- Pb(111)–ZrO₂(100) (polar orthorhombic hafnia type) interface: r2SCAN+rVV10 interfacial separation 2.73 Å
- La2Sb on 3C-SiC(001): r2SCAN specific interfacial energy 1.44 J/m²
- film of orthorhombic LaYO₃(110) on 1L-WSe₂: r2SCAN+rVV10 (remark: an idealized interface; this method failed its lab check) clamped-ion inverse interface capacitance 10.2 m²/F, ΔEOT (frozen ions) 3.5 Å
- HfRu/GaN(0001): r2SCAN specific interfacial energy 1.99 J/m²
- Ba/InGaAs₂(110): r2SCAN specific interfacial energy -2.57 J/m²
- Pd₃P/AlN(0001̄): r2SCAN specific interfacial energy 1.99 J/m²
- film of hexagonal Tm(0001) on cubic CdTe(110): r2SCAN+rVV10 minimum distance across the interface d_min 2.91 Å, interface dipole (ID) -0.78 eV
- spinel ZnAl₂S₄(110)/pyrochlore Ca₂Nb₂O₇(110) junction: r2SCAN+rVV10 with HSE06 band edges band offset VBM(ZnAl₂S₄) − VBM(Ca₂Nb₂O₇) 0.03 eV, band offset CBM(ZnAl₂S₄) − CBM(Ca₂Nb₂O₇) 0.52 eV
- TaB/GaAs(110): r2SCAN specific interfacial energy 1.85 J/m²
- Fm-3m LaBi(100) on P-6m2 WN(10-10): r2SCAN+rVV10 work per unit area to separate the interface into two free surfaces 1.15 J/m², minimum distance across the interface d_min 2.63 Å, ΔΦ (LaBi relative to WN) -1.32 eV
- P-3m1 HfS2(0001) on F-43m BP(110): r2SCAN+rVV10 work per unit area to separate the interface into two free surfaces 0.29 J/m², minimum distance across the interface d_min 3.48 Å, interface dipole (ID) -0.03 eV
- film of hexagonal Nb₃S₄(101̄0) on cubic BeS(110): r2SCAN+rVV10 minimum distance across the interface d_min 2.10 Å, interface dipole (ID) -0.42 eV